Computed values

[AMSET without the carriers' screening of phonons (r2SCAN's bands fitted to HSE06's, with spin-orbit coupling)] hexagonal Zn2Mo3O8 in P63mc, temperature: 900, bands: hse06, carriers: electrons, doping: 19: μe (AMSET, 900 K) = 0.0 cm²/(V s), electron mobility μe at 900 K along the second-highest-mobility axis (AMSET) = 0.0 cm²/(V s), relative contribution of polar optical phonons to electron scattering in the pure crystal at 900 K = 98 %, inverse electron lifetime due to polar phonons in the impurity-free crystal at 900 K = 747.9 per ps, electron drift mobility μ computed using AMSET at a carrier density of 10¹⁹ cm⁻³ and 900 K = 0.0 cm²/(V s), σ (AMSET, ne = 10¹⁹ cm⁻³, T = 900 K) = 0.00 S/cm